monoclinic ZrHfMg₂N₄ (space group P2/m, No. 10)
functional: r2SCAN
Mg root mean square displacement (1D RMSD) at 0 K: 0.052 angstrom
Hf root mean square displacement (1D RMSD) at 0 K: 0.027 angstrom
Zr root mean square displacement (1D RMSD) at 0 K: 0.032 angstrom
N root mean square displacement (1D RMSD) at 0 K: 0.051 angstrom

Zn2MoO4(SeO3) (space group P21)
functional: r2SCAN
refractive index for light polarized along the b axis: 1.871
index of refraction (polarization at polar angle 50° from z, azimuth 180° from x): 1.890
index of refraction (polarization at polar angle 40° from z, azimuth 0° from x): 1.904

Sr3Bi2 (space group R-3), at 600 K
functional: r2SCAN+rVV10
frequency at which the normalised accumulated lattice thermal conductivity for 100 nm crystallites reaches 50%: 30 cm^-1
frequency at which the normalised accumulated lattice thermal conductivity for 100 nm crystallites reaches 90%: 74 cm^-1

monoclinic Nb₂ZrZnO₈ (space group P2, No. 3), free carriers (electrons)
functional: r2SCAN + spin-orbit coupling
S (900 K, doping 1e+18 cm⁻³): -841 μV K⁻¹
S (900 K, doping 1e+19 cm⁻³): -643 μV K⁻¹
S (900 K, doping 1e+20 cm⁻³): -445 μV K⁻¹
S (900 K, doping 1e+21 cm⁻³): -250 μV K⁻¹

monoclinic NiBi₁₂O₂₀ (space group C2, No. 5)
functional: r2SCAN+U
formation enthalpy: -1.3 eV/atom

orthorhombic PbCa₂ (space group Pnma, No. 62), calculated at 300 K
functional: r2SCAN
cubic force at classical thermal amplitudes (% of harmonic): 19
100 × τ_4ph⁻¹/τ_total⁻¹ for heat-carrying modes: 7
off-diagonal contribution to lattice thermal conductivity in percent: 8

Ca3SiO (space group Pm-3m), holes
functional: HSE06 + spin-orbit coupling
S (600 K, doping 1e+18 cm⁻³): 439 μV K⁻¹
S (600 K, doping 1e+19 cm⁻³): 287 μV K⁻¹
S (600 K, doping 1e+20 cm⁻³): 124 μV K⁻¹

BaSi2O5 (space group Pnma)
functional: r2SCAN
wavenumber ν̃ of the most intense IR line: 991 cm^-1
integrated IR intensity (strongest peak): 979 km/mol
sum of infrared (IR) band intensities: 5404 km/mol
largest ωLO among the polar modes: 1175 cm^-1

rhombohedral MnCaF₆ (space group R3̄, No. 148)
functional: r2SCAN+U and HSE06
wavenumber ν̃ of the most intense IR line: 595 cm^-1
integrated IR intensity (strongest peak): 1292 km/mol
sum of infrared (IR) band intensities: 2766 km/mol
largest ωLO among the polar modes: 721 cm^-1

double perovskite NbHoSr₂O₆
functional: HSE06
optical permittivity ε_opt: 4.02
index of refraction (n): 2.01
birefringence magnitude: 0.009
normal-incidence reflectivity from ε∞: 0.112
high-frequency polarizability α∞: 16.8 Å³ per formula unit

hexagonal AlNiLa₃S₇ (space group P6₃, No. 173)
functional: r2SCAN
avg. on-site spring constant k of La: 116 N/m
avg. on-site spring constant k of Ni: 76 N/m
avg. on-site spring constant k of Al: 217 N/m
avg. on-site spring constant k of S: 112 N/m

rhombohedral CrAlGa₂O₆ (space group R3, No. 146), calculated at 300 K
functional: r2SCAN+U
frequency at 50% cumulative lattice thermal conductivity: 88 cm^-1
frequency at 90% cumulative lattice thermal conductivity: 188 cm^-1

AgBiS2 (space group R-3m)
functional: r2SCAN
main Raman peak position: 253 cm^-1
strongest Raman peak area as % of total spectral area: 57
Raman scattering efficiency S of the strongest mode: 36000 ×10⁻⁹ per cm per sr
Raman efficiency (total): 63000 ×10⁻⁹ per cm per sr
directionally averaged high-frequency permittivity: 14.63

tetragonal Ba₃GeO₅ (space group P4/ncc, No. 130)
functional: HSE06
optical permittivity ε_opt: 3.49
index of refraction (n): 1.87
birefringence magnitude: 0.016
normal-incidence reflectivity from ε∞: 0.092
high-frequency polarizability α∞: 17.0 Å³ per formula unit
observed: Ba3GeO5 (tetragonal): refractive index = 1.9 (at 589 nm, least principal value)

SrCaMgBi2 (space group Cmc21)
functional: HSE06
optical permittivity ε_opt: 10.6
index of refraction (n): 3.26
birefringence magnitude: 0.043
normal-incidence reflectivity from ε∞: 0.281
high-frequency polarizability α∞: 29.6 Å³ per formula unit

SrCaZnN2 (space group I4mm)
functional: r2SCAN
optical permittivity ε_opt: 5.70
ε0 − ε∞: 12.5
index of refraction (n): 2.39
birefringence magnitude: 0.434
normal-incidence reflectivity from ε∞: 0.168
high-frequency polarizability α∞: 12.8 Å³ per formula unit

Ag2BeGeS4 (space group I-4)
functional: r2SCAN
maximum longitudinal piezoelectric modulus e: 0.27 C/m²
maximum longitudinal piezoelectric strain coefficient: 5.7 pC/N
largest shear piezoelectric strain coefficient: 14.2 pC/N
abs(dh): 0.0 pC/N
longitudinal g_max: 68.1 mV m/N
maximum thickness-mode electromechanical coupling coefficient k_t²: 0.8 %

Ta4Ir5Sb5 (space group I-4)
functional: r2SCAN
Ta root mean square displacement (1D RMSD) at 298 K: 0.056 angstrom
Ir root mean square displacement (1D RMSD) at 298 K: 0.059 angstrom
Sb root mean square displacement (1D RMSD) at 298 K: 0.064 angstrom

trigonal Be₂MgAs₂ (space group P3̄m1, No. 164)
functional: r2SCAN + spin-orbit coupling
remark: The undoped crystal's own electrons and holes change the coefficient by 10 μV/K or more up to 10¹⁸ per cm³ at 900 K, and the second set's often at heavier doping and lower temperature too. Those values hang on the gap, and on giving electrons and holes the same relaxation time. r2SCAN usually makes a gap too narrow. HSE06 gives these bands a gap of 0.84 eV
intrinsic Seebeck coefficient along the a axis at 600 K: -53 μV K⁻¹
intrinsic Seebeck coefficient along the a axis at 900 K: -51 μV K⁻¹
undoped c-axis Seebeck coefficient at 600 K: -557 μV K⁻¹
undoped c-axis Seebeck coefficient at 900 K: -412 μV K⁻¹

OsSbTe (space group P21/c), at 600 K
functional: r2SCAN
frequency at 50% cumulative lattice thermal conductivity: 71 cm^-1
frequency at 90% cumulative lattice thermal conductivity: 134 cm^-1

M-type TaGdO₄ (space group C2/c, No. 15)
functional: r2SCAN
average linear thermal expansivity at room temperature: 8.3 ppm/K
average linear thermal expansion coefficient between 300 and 1000 K: 9.4 ppm/K
mean linear CTE at room temperature (full QHA): 9.0 ppm/K
average Gruneisen parameter at room temperature: 1.52
thermal pressure coefficient γV at room temperature: 3.8 MPa/K
ZPE-induced relative change in equilibrium volume: 0.59 % of volume

orthorhombic Gd₂S₃ (space group Pnma, No. 62), calculated at 600 K
functional: r2SCAN
κph ∥ a: 1.1 W/(m K)
lattice thermal conductivity along the b axis: 1.9 W/(m K)
lattice part of the thermal conductivity along c: 0.97 W/(m K)

CsTmZnTe3 (space group Cmcm)
functional: r2SCAN+rVV10
remark: without LO-TO splitting
highest optical phonon frequency at Γ: 192 cm^-1

monoclinic BeZnTe₂ (space group Cm, No. 8)
functional: r2SCAN+rVV10 and r2SCAN
main Raman peak position: 137 cm^-1
strongest Raman peak area as % of total spectral area: 27
Raman scattering efficiency S of the strongest mode: 390 ×10⁻⁹ per cm per sr
Raman efficiency (total): 1500 ×10⁻⁹ per cm per sr
directionally averaged high-frequency permittivity: 7.38